DFT results

Within r²SCAN, Cu2Al4AsPSe4 (space group C222) is found to have a formation energy per atom of -0.7 eV atom⁻¹.